PET-OMat-S (machine-learned potential) run on Y6Ag4AlGa in I4/mmm finished: speed of sound (shear waves, polycrystal) = 2.183 km/s, Debye characteristic temperature from elastic data = 252.2 K
GGA-PBEsol run on NiCo2Ru in P4/mmm, #123, neutral O at an interstitial site (O_i), 32-atom host supercell finished: density of states N(E) averaged over approximately E_F ± 0.4 eV = 1.379 states/eV per atom, spin polarization near the Fermi level = -6.02 %, total magnetic moment per cell = 31.23 μ_B, highest spin magnetic moment among all atomic sites = 1.390 μ_B
r²SCAN run on CsRb4I5 in R-3m, Ba substituting for Rb (site 2 of 2), 1 in 12 finished: a-axis length = 5.245 Å, c-axis length = 65.12 Å, average distance from the impurity site to the 6 nearest atoms = 3.585 Å, lattice volume change on a per-atom basis = -0.342 %
LDA run on InSc2N3(100) slab in Pmmn, #59, 9.6-Å-thick slab (remark: doubtful: it includes the strain energy of another functional's geometry) finished: surface energy γ = 2.51 J m⁻²
MACE-MPA-0 (machine-learned potential) run on TiZrGeSi3 in C2, #5 finished: V/N = 15.7 A^3/atom
rev-vdW-DF2 run on MnMoTa2(110) slab in P4/mmm, #123, 11.0-Å-thick slab finished: density of states N(E) averaged over approximately E_F ± 0.2 eV = 0.924 states/eV per atom
rev-vdW-DF2 run on Ba4SbTe2Br in I4/mmm, #139 finished: calculated direct band gap = 0.619 eV
r²SCAN run on Cr2MnSe4 in Fd-3m, #227, neutral O at an interstitial site (O_i), 28-atom host supercell finished: largest displacement magnitude among host-lattice atoms = 0.807 Å
B1WC run on ZrHf4S9Se in P3m1, #156 finished: calculated maximum bandgap in the neighbourhood of the Fermi energy = 1.337 eV, calculated ε(lowest unoccupied) − ε(highest occupied) = 1.337 eV
r²SCAN run on MoTiHf2C2N2 in C2, #5 finished: a-axis length = 6.278 Å, b = 8.983 Å, c-axis length = 4.428 Å, crystal density = 10.37 g/cm³, mean distance to the closest neighbouring atom = 2.181 Å, average distance from Ti to its 6 nearest neighbors = 2.221 Å
MACE-MPA-0 (machine-learned potential) run on Pd3CoLa8 in R-3m, #166 (remark: doubtful: it relaxed to a cell whose proportions differ from the given one's by over 8%) finished: bulk modulus B = 30 GPa
r²SCAN run on CuNi in R-3m, #166, substitutional Co impurity at the Ni site (Co_Ni) (next to 3 Cu and 9 Ni), 6.25% Co doping finished: density of states N(E) averaged over approximately E_F ± 0.4 eV = 0.756 states/eV per atom, spin polarization near the Fermi level = -51.76 %, highest spin magnetic moment among all atomic sites = 1.968 μ_B